Within PBEsol+U, orthorhombic yttrium orthochromite(001) (film 5.2 angstroms in thickness) (remark: not the ground state; doubtful: it includes the strain energy of another functional's geometry) is found to have a surface energy σ of 1.8 J/m^2.

Cd replacing Hg (site 2 of 2) in ordered Hg$_{0.6}$Zn$_{0.4}$Te (#5) (1-in-9 replacement) was studied in LDA, where its calculated E$_{LUMO}$ − E$_{HOMO}$ equals 0.000 eV.

The (100) surface of UIr2Si2 (P4/nmm) (6.1 Å film) was studied in PBEsol (remark: not the ground state), where its surface energy σ equals 2.2 J/m^2.

Within LDA, Ca$_2$OS (#59) is found to have a calculated band gap E$_g$ of 2.3 eV.

Within PBEsol, Cl substituting for F in PdPbF6 (R-3) (1 in 24) is found to have a calculated largest spacing between adjacent energy levels near the Fermi level of 1.429 eV and a calculated E$_{LUMO}$ − E$_{HOMO}$ of 1.429 eV.

Hf$_2$RuPdBi$_2$ intermetallic (#122) was studied in PBEsol, where its lattice constant a equals 6.385 Å, its lattice constant c equals 12.72 Å, its crystal density equals 12.59 g/cm^3, its average nearest-neighbor distance equals 2.744 Å and its minimum atomic pair distance r$_{min}$ equals 2.729 Å.

The (110) surface of Ca5Au4Ge (P4/mmm) (7.5 Å film) was studied in HSE06, where its density of electronic states g(E) within roughly 0.2 eV on either side of the Fermi level equals 0.429 states/eV per atom.

Ru$_2$IrRhCo$_5$Pt (#8) was studied in PBEsol, where its calculated band gap E$_g$ equals 0.0 eV.

Within r2SCAN, P replacing Te (site 1 of 2) in ordered Sc$_3$AsTe$_{1.5}$Se$_{0.5}$ (#2) (1-in-9 replacement) is found to have a density of electronic states g(E) within roughly 0.4 eV on either side of the Fermi level of 0.480 states/eV per atom.

TiNb$_2$Mo$_3$ intermetallic (#123) was studied in PET-MAD-S 1.6 (machine-learned potential), where its E$_{form}$ equals -0.1 eV atom⁻¹.

Within N12-SX, Cu$_2$ZnSnS$_4$ (copper zinc tin sulphide) (#121) is found to have a calculated largest spacing between adjacent energy levels near the Fermi level of 1.219 eV and a calculated E$_{LUMO}$ − E$_{HOMO}$ of 1.219 eV.

Within r2SCAN, a neutral Ge antisite on the Cu site (4-fold site) in La$_2$Cu$_3$Ga$_4$Ge (lanthanum copper gallium germanide) (#115) (40-atom simulation cell) is found to have a mean radial shift ⟨Δr⟩ of the defect's first neighbours (negative if inward) of 0.090 Å and a displacement d$_{max}$ of the most displaced host atom of 0.131 Å.